DFT results

Task: estimate the DFT-HSE06 result for rubidium iron molybdate (P-3m1).
Answer: net magnetic moment 0.0 μB per atom

Q: What does DFT-r2SCAN give for ZnFe₂Se₄ (I-42m)?
A: The largest atomic moment is 3.47 μB, the magnetisation is 0.00 T and the lead of parallel spins over the best other order is -461 meV per magnetic atom.

Q: What does r2SCAN+D4 give for H₂Cl₂O₅ (Cmc2₁)?
A: The net magnetic moment is 0.0 μB per atom.

Q: What does DFT-HSE06 give for LuY2O4I (C2/m)?
A: The computed band gap is 5.5 eV.

Q: What does DFT-HSE06 give for MgTiN₂ (R-3m)?
A: The computed band gap is 1.3 eV.

Q: What does r2SCAN+D4 give for I₆BrCl (P1)?
A: The net magnetic moment is 0.0 μB per atom.

Task: estimate the r2SCAN+rVV10 result for SrCuSi₂O₆ (P-1).
Answer: net magnetic moment 0.0 μB per atom

Task: estimate the DFT-r2SCAN result for ZrRh (Pnma).
Answer: density 8.91 g/cm³, cohesive energy 6.44 eV/atom and states at Fermi level 0.41 per eV per atom